crystal & space group & system & lab value & method & result \\
\hline
monoclinic ordered Ga0.75Al0.25N & Pm & - & - & DFT (r2SCAN) & lattice thermal conductivity in its best direction at 300 K by the Boltzmann equation in r2SCAN 164.84 W/(m K) \\
cubic antiperovskite SnCa3O & - & - & - & DFT (r2SCAN) & lattice thermal conductivity in its best direction at 300 K by the Boltzmann equation in r2SCAN 6.95 W/(m K) \\
2H-SiC & P6_3mc & - & - & DFT (r2SCAN) & lattice thermal conductivity in its best direction at 300 K by the Boltzmann equation in r2SCAN 501.60 W/(m K); rise in the lattice thermal conductivity in r2SCAN at 300 K with one isotope of each element 12.7 % \\
tetragonal GaBe2AgS4 & I-42m & - & - & DFT (r2SCAN) & lattice thermal conductivity in its best direction at 300 K by the Boltzmann equation in r2SCAN 8.33 W/(m K) \\
forsterite (Mg2SiO4) & Pnma & temperature: 300 & thermal conductivity 3 W/(m K) (forsterite, ceramic, approximate typical value) & DFT (r2SCAN) & lattice thermal conductivity in its best direction at 300 K by the Boltzmann equation in r2SCAN 13.83 W/(m K); mean lattice thermal conductivity with one isotope of each element at 300 K by the Boltzmann equation in r2SCAN 10.98 W/(m K); share of the heat-carrying phonons' scattering that is by four-phonon collisions at 300 K by the Boltzmann equation in r2SCAN 4.0 %; free path beyond which half of the heat is carried at 300 K by the Boltzmann equation in r2SCAN 29.5 nm; lattice thermal conductivity along a at 300 K by the Boltzmann equation in r2SCAN 6.49 W/(m K); lattice thermal conductivity along b at 300 K by the Boltzmann equation in r2SCAN 11.99 W/(m K) \\
rhombohedral ordered Ga0.5Al0.5Sb & R3m & - & - & r²SCAN+rVV10 & lattice thermal conductivity in its best direction at 300 K by the Boltzmann equation in r2SCAN 41.33 W/(m K) \\
monoclinic Nb3InO9 & Cc & temperature: 300 & - & DFT (r2SCAN) & lattice thermal conductivity in its best direction at 300 K by the Boltzmann equation in r2SCAN 4.69 W/(m K); mean lattice thermal conductivity with one isotope of each element at 300 K by the Boltzmann equation in r2SCAN 4.11 W/(m K); share of the heat-carrying phonons' scattering that is by four-phonon collisions at 300 K by the Boltzmann equation in r2SCAN 4.6 %; free path beyond which half of the heat is carried at 300 K by the Boltzmann equation in r2SCAN 35.5 nm; lattice thermal conductivity along a at 300 K by the Boltzmann equation in r2SCAN 3.47 W/(m K); lattice thermal conductivity along b at 300 K by the Boltzmann equation in r2SCAN 4.17 W/(m K) \\
AlSe & P63/mmc & temperature: 300, grain: 20 & - & r²SCAN+rVV10 & lattice thermal conductivity in its best direction at 300 K by the Boltzmann equation in r2SCAN 34.82 W/(m K); mean lattice thermal conductivity with one isotope of each element at 300 K by the Boltzmann equation in r2SCAN 27.39 W/(m K); share of the heat-carrying phonons' scattering that is by four-phonon collisions at 300 K by the Boltzmann equation in r2SCAN 11.4 %; free path beyond which half of the heat is carried at 300 K by the Boltzmann equation in r2SCAN 98.5 nm; lattice thermal conductivity along a at 300 K by the Boltzmann equation in r2SCAN 34.82 W/(m K); lattice thermal conductivity along b at 300 K by the Boltzmann equation in r2SCAN 34.82 W/(m K) \\
rutile-type ZrO2 & - & - & - & DFT (r2SCAN) & lattice thermal conductivity in its best direction at 300 K by the Boltzmann equation in r2SCAN 23.40 W/(m K) \\
monoclinic SrB2S4 & P2_1/c & - & - & DFT (r2SCAN) & lattice thermal conductivity in its best direction at 300 K by the Boltzmann equation in r2SCAN 2.94 W/(m K) \\
rhombohedral SbSiTe3 & R-3 & - & - & r²SCAN+rVV10 & lattice thermal conductivity in its best direction at 300 K by the Boltzmann equation in r2SCAN 2.63 W/(m K) \\
low-temperature Ru2Ge3 & - & - & - & DFT (r2SCAN) & lattice thermal conductivity in its best direction at 300 K by the Boltzmann equation in r2SCAN 3.18 W/(m K) \\
LiLuTe2 & P3m1 & - & - & DFT (r2SCAN) & lattice thermal conductivity in its best direction at 300 K by the Boltzmann equation in r2SCAN 5.18 W/(m K) \\
SrGaH5 & Pnma & - & - & DFT (r2SCAN) & lattice thermal conductivity in its best direction at 300 K by the Boltzmann equation in r2SCAN 2.58 W/(m K) \\
triclinic In3CuSe5 & P1 & - & - & r²SCAN+rVV10 & lattice thermal conductivity in its best direction at 300 K by the Boltzmann equation in r2SCAN 3.62 W/(m K) \\
cubic Be3ZnTe4 & P-43m & - & - & DFT (r2SCAN) & lattice thermal conductivity in its best direction at 300 K by the Boltzmann equation in r2SCAN 24.18 W/(m K); rise in the lattice thermal conductivity in r2SCAN at 300 K with one isotope of each element 12.8 % \\
kesterite ZnCu2GeS4 & - & - & - & DFT (r2SCAN) & lattice thermal conductivity in its best direction at 300 K by the Boltzmann equation in r2SCAN 8.24 W/(m K) \\
orthorhombic AlGaO3 & Pna2_1 & - & - & DFT (r2SCAN) & lattice thermal conductivity in its best direction at 300 K by the Boltzmann equation in r2SCAN 4.85 W/(m K) \\
Pb2PtO6 & Pnnm & - & - & DFT (r2SCAN) & lattice thermal conductivity in its best direction at 300 K by the Boltzmann equation in r2SCAN 14.94 W/(m K) \\
rhombohedral In4CdP4S & R3m & - & - & DFT (r2SCAN) & lattice thermal conductivity in its best direction at 300 K by the Boltzmann equation in r2SCAN 22.66 W/(m K); rise in the lattice thermal conductivity in r2SCAN at 300 K with one isotope of each element 2.27 % \\
trigonal ZnMgCaAs2 & P3m1 & temperature: 300 & - & r²SCAN+rVV10 & lattice thermal conductivity in its best direction at 300 K by the Boltzmann equation in r2SCAN 5.35 W/(m K); mean lattice thermal conductivity with one isotope of each element at 300 K by the Boltzmann equation in r2SCAN 4.91 W/(m K); share of the heat-carrying phonons' scattering that is by four-phonon collisions at 300 K by the Boltzmann equation in r2SCAN 9.1 %; free path beyond which half of the heat is carried at 300 K by the Boltzmann equation in r2SCAN 22.2 nm; lattice thermal conductivity along a at 300 K by the Boltzmann equation in r2SCAN 5.35 W/(m K); lattice thermal conductivity along b at 300 K by the Boltzmann equation in r2SCAN 5.35 W/(m K) \\
CdGeO3 ilmenite & R-3 & - & - & DFT (r2SCAN) & lattice thermal conductivity in its best direction at 300 K by the Boltzmann equation in r2SCAN 9.62 W/(m K) \\
triclinic ZnCu2SiTe2S2 & P1 & temperature: 300 & - & r²SCAN+rVV10 & lattice thermal conductivity in its best direction at 300 K by the Boltzmann equation in r2SCAN 6.61 W/(m K); mean lattice thermal conductivity with one isotope of each element at 300 K by the Boltzmann equation in r2SCAN 6.42 W/(m K); share of the heat-carrying phonons' scattering that is by four-phonon collisions at 300 K by the Boltzmann equation in r2SCAN 11.1 %; free path beyond which half of the heat is carried at 300 K by the Boltzmann equation in r2SCAN 146.9 nm; lattice thermal conductivity along a at 300 K by the Boltzmann equation in r2SCAN 6.53 W/(m K); lattice thermal conductivity along b at 300 K by the Boltzmann equation in r2SCAN 6.26 W/(m K) \\
trigonal ordered Ga0.5Al0.5N & P3m1 & - & - & DFT (r2SCAN) & lattice thermal conductivity in its best direction at 300 K by the Boltzmann equation in r2SCAN 213.18 W/(m K); mean lattice thermal conductivity with one isotope of each element at 300 K by the Boltzmann equation in r2SCAN 199.78 W/(m K); share of the heat-carrying phonons' scattering that is by four-phonon collisions at 300 K by the Boltzmann equation in r2SCAN 2.7 %; free path beyond which half of the heat is carried at 300 K by the Boltzmann equation in r2SCAN 527.8 nm; lattice thermal conductivity along a at 300 K by the Boltzmann equation in r2SCAN 213.18 W/(m K); lattice thermal conductivity along b at 300 K by the Boltzmann equation in r2SCAN 213.18 W/(m K) \\